Calculated properties

With DFT-PBEsol, we obtain for substitutional Gd on the Y site (next to 2 As and 4 Se) in Y4AsSe3 [Pm-3m, No. 221] (on 1 of 16 sublattice sites) a density of states within about 0.4 eV of the Fermi level of 0.525 states/eV per atom, a spin polarisation near the Fermi level of -19.21 %, a net spin moment of the cell of 6.682 μB and a largest spin moment on one atom of 6.856 μB. Calculations on the (11-20) facet of Zr2Se (zirconium selenide) [P63/mmc, No. 194] (film thickness 6.9 Å) with HISS yield a work function of 3.57 eV. Calculations on Rh substituting for Nb in rock-salt NbC [Fm-3m] (1 in 27) with DFT-HSE06 yield a density of states within about 0.4 eV of the Fermi level of 0.326 states/eV per atom. With TM, we obtain for neutral interstitial O in Ir-Rh compound IrRh8 [I4/mmm, No. 139] (cell size N_atoms = 27) a density of states within about 0.4 eV of the Fermi level of 1.262 states/eV per atom. Calculations on ordered Cs0.5K0.5MgSb0.5As0.5 [Imm2, No. 44] with DFT-r2SCAN yield a formation energy of -0.78 eV/atom. Calculations on MgY3Ir2RhZn2(010) [Amm2, No. 38] (film thickness 18.5 Å) with optB88-vdW yield a work function of 3.26 eV. With DFT-HSE06, we obtain for a neutral P-on-In antisite (next to 1 P and 4 Sb) in In2PSb [P-1] (36-atom cell) a density of states within about 0.4 eV of the Fermi level of 0.232 states/eV per atom. With DFT-PBEsol, we obtain for neutral interstitial H in Mo-Ru-Pt-Al compound Mo5RuPtAl [Pmm2, No. 25] (cell size N_atoms = 32) a density of states within about 0.4 eV of the Fermi level of 0.609 states/eV per atom. With vdW-DF-C09, we obtain for substitutional Ge on the Sb site (next to 1 Ga and 3 In) in ordered In0.25Ga0.75As0.625Sb0.375 [P3m1, No. 156] (on 1 of 9 sublattice sites) (remark: doubtful: it includes the strain energy of another functional's geometry) a substitution energy of -0.04 eV. Calculations on a (100) film of Fr2SnI4 (about 12 Å thick (on the ordered crystal's own axes)) with SCAN+rVV10 yield an electron affinity of 3.35 eV. With DFT-PBEsol, we obtain for the (100) surface of BaVNiP2 [I-4m2] (5.8 Å film) (remark: doubtful: the cells may differ in a second way, such as a distortion that only some of them made, so their differences needn't come from the stated change) a distance between the film's outermost nuclei of 4.014 Å. With DFT-HSE06, we obtain for the (001) facet of Sr2IrN2 (strontium iridium nitride) [I4/mmm, No. 139] (film thickness 12.4 Å) (remark: doubtful: it includes the strain energy of another functional's geometry) a surface energy of 0.70 J/m2. Calculations on the (10-10) facet of Sn2NiF6 (tin nickel fluoride) [P-3, No. 147] (film thickness 5.1 Å) with DFT-r2SCAN yield a largest spin moment on one atom of 1.747 μB. Calculations on ordered Ga0.5Al0.5P(001) [P21/m, No. 11] (film thickness 6.4 Å) with DFT-PBEsol yield an ionization potential of 5.70 eV. Calculations on Sc substituting for Sr in SrCa3Mg [Pm-3m] (1 in 6) with DFT-PBEsol yield a density of states within about 0.4 eV of the Fermi level of 1.164 states/eV per atom. Calculations on Hf2Co3Al [P63/mmc] with DFT-r2SCAN yield a formation energy of -0.38 eV/atom.